Q: What does r2SCAN give for the (110) Sc6MgNi2 surface (Immm, #71) (spin polarisation off)?
A: The surface formation energy is 1.17 J/m².